Simulation summary

Within DFT-PBEsol, the (100) face of BaPd$_{2}$P$_{4}$ in I4/mmm (6.8 Å film) is found to have a WF of 4.05 eV. Within r²SCAN+SOC, the (10$\bar{1}$0) face of Y$_{3}$RuAl$_{3}$Sn$_{2}$ in P$\bar{6}$2m (12.4 Å film) is found to have a WF of 3.30 eV. The (11-20) surface of Ta2CN in P-6m2 (7.4 Å film) was studied in hybrid DFT (HSE06), where its WF equals 4.50 eV. Within DFT-PBEsol, the (11$\bar{2}$0) face of Ge$_{9}$C in R3m (7.8 Å film) is found to have a WF of 4.54 eV. The (10$\bar{1}$0) face of FeCo$_{5}$ in P$\bar{3}$m1 (13.6 Å film) was studied in HSE12s (remark: doubtful: the cells may differ in a second way, such as a distortion that only some of them made, so their differences needn't come from the stated change), where its WF equals 4.90 eV. Within N12, the (001) face of Ni$_{8}$Sn$_{2}$Sb in Immm (10.9 Å film) is found to have a WF of 4.21 eV. The (010) surface of MnP-type WP in Pnma (4.8 Å film) was studied in r²SCAN+SOC, where its WF equals 4.69 eV. The (10-11) surface of D019 WIr3 in P63/mmc (6.4 Å film) was studied in DFT (LDA), where its WF equals 4.94 eV. Within DFT-PBEsol, the (100) face of Mn$_{2}$Hg$_{5}$ in P4/mbm (14.6 Å film) is found to have a WF of 4.26 eV. The (110) surface of Y3PdZn2 in P4/mmm (9.9 Å film) was studied in hybrid DFT (HSE06), where its WF equals 3.29 eV. Within rVV10, the (111) face of NpH$_{2}$ in Fm$\bar{3}$m (5.9 Å film) (remark: not the ground state) is found to have a WF of 3.46 eV. A (001) film of RaCrS2 (about 9 Å thick (on the ordered crystal's own axes), with Te for the outermost S) was studied in DFT-PBEsol, where its WF equals 4.32 eV. Within DFT (r2SCAN), the (010) surface of In4Sn5 in C2/m (9.6 Å film) is found to have a WF of 4.08 eV. Within DFT (r2SCAN), the (010) face of HfRh$_{6}$Al$_{5}$ in Cmmm (6.3 Å film) is found to have a WF of 4.82 eV. The (100) surface of Ag5Sn in C2/m (9.5 Å film) was studied in DFT (r2SCAN), where its WF equals 4.47 eV. Within hybrid DFT (HSE06), a (110) slab of CaScAu$_{4}$ (about 10 Å thick, with Pd for the outermost Au) is found to have a WF of 3.27 eV. Within hybrid DFT (HSE06), the (100) face of YbNi$_{2}$Ge$_{2}$ in I4/mmm (6.0 Å film) is found to have a WF of 3.85 eV. Within DFT-PBEsol, the (110) face of Fe$_{5}$Ir$_{4}$ in I4/mmm (11.0 Å film) is found to have a WF of 5.04 eV. The (10$\bar{1}$1) face of Mg$_{3}$Au$_{2}$Ag$_{2}$ in R$\bar{3}$m (11.7 Å film) was studied in hybrid DFT (HSE06), where its WF equals 3.65 eV. Within WC, the (001) face of IrSiTe in P2$_{1}$/c (5.8 Å film) (remark: doubtful) is found to have a WF of 4.89 eV. The (110) face of La$_{2}$PdGa in P4/mmm (10.3 Å film) was studied in DFT-PBEsol, where its WF equals 2.74 eV. A (10$\bar{1}$1) slab of Ti$_{2}$Ta (about 9 Å thick, with Hf for the outermost Ti) was studied in DFT-PBEsol, where its WF equals 4.50 eV. The (100) face of Co$_{2}$NiAl in I$\bar{4}$m2 (9.1 Å film) was studied in hybrid DFT (HSE06) (remark: doubtful), where its WF equals 4.39 eV. Within HSE12s, the (0001) surface of Ag3Zn3In in P63/m (11.6 Å film) is found to have a WF of 4.47 eV.